Q: What does r2SCAN give for orthorhombic KBaSiP₂ (No. 69)?
A: The density is 2.89 g/cm³, the energy above competing phases is 147 meV/atom and the cohesive energy is 3.58 eV/atom.

Q: What does r2SCAN give for monoclinic tantalum pentoxide (No. 15)?
A: The electronic permittivity is 4.83, the lowest optical vibration is 27 cm⁻¹, the largest principal refractive index is 2.24 and the largest principal Born charge of Ta is 9.57 e.
When Ta2O5 (phase not stated) is measured, the electronic permittivity is 4.84 (refractive index squared).